First-principles data

## Y5Sb3 in P6_3/mcm, As_Sb center, 1/12 substitution
AM05 results
near-Fermi-level density of states (DOS, window half-width ≈ 0.4 eV): 0.789 states/eV per atom

## KLiO in Cmce
GAM results
calculated energy band gap: 2.53 eV

## rock-salt CdSe, Li_Cd center, 1/16 substitution
MS1 results
remark: doubtful: it includes the strain energy of another functional's geometry
substitution energy E_sub: -0.63 eV

## Sc4O in Pm-3m, Hf_Sc center (12-fold site), 1/32 substitution
HSE03 results
near-Fermi-level density of states (DOS, window half-width ≈ 0.4 eV): 1.224 states/eV per atom

## Ir4SnP11 in Pmm2, close pair
PBEsol results
pair interaction energy (negative = attractive): 0.078 eV

## InSn in Pmmn
rev-vdW-DF2 results
near-Fermi-level density of states (DOS, window half-width ≈ 0.2 eV): 0.478 states/eV per atom
average electron speed at the Fermi level: 10.59 10⁵ m/s

## Nb4O5 in P4_2/nmc, F_O center (site 1 of 2), 1/20 substitution
HSE06 results
near-Fermi-level density of states (DOS, window half-width ≈ 0.4 eV): 0.140 states/eV per atom

## YScSb2, (001) surface slab, roughly 8 Å in thickness, a {110} face of the cubic parent, outermost antimony substituted with bismuth
PBEsol results
⟨dNN⟩: 2.959 Å
vertical height h between the lowest and highest atoms: 6.921 Å
substituent–host nearest-neighbor distance in the film: 3.057 Å

## ZrTaRu in I4mm
LDA results
remark: doubtful: it includes the strain energy of another functional's geometry
formation energy from the elements: -0.34 eV/atom

## Nb2VW in Fm-3m, (110) surface, 9.0 Å film
HSE12s+SOC results
near-Fermi-level density of states (DOS, window half-width ≈ 0.2 eV): 0.910 states/eV per atom

## MgCoSn in P4/nmm
r2SCAN results
remark: doubtful
volume per atom: 18.4 A^3/atom

## Cs2AgCl7 in C2/m
HSE06 results
calculated energy gap between occupied and unoccupied states: 1.752 eV

## α-cristobalite BeF2 in P41212
GW (G0W0 from r²SCAN) results
calculated direct gap Eg,dir: 12.94 eV

## AlB2-type TaB2 in P6/mmm
LAK results
near-Fermi-level density of states (DOS, window half-width ≈ 0.4 eV): 0.333 states/eV per atom

## In2Ga2TeSe2S in Pm
PET-OMAD-S+D3(BJ) (machine-learned potential) results
arithmetic mean of the Voigt and Reuss shear moduli: 18.98 GPa
polycrystalline Young's modulus (Hill): 47.92 GPa
highest Γ-point phonon frequency of the simulation cell: 298.5 cm⁻¹
mixing energy relative to In4TeSe2S and Ga4TeSe2S in the Pm structure: 16.17 meV atom⁻¹
VRH Poisson's ratio: 0.263

## RuAl2 in I4/mmm, As_Al center, 1/18 substitution
TM results
remark: doubtful: it includes the strain energy of another functional's geometry
substitution energy E_sub: 1.24 eV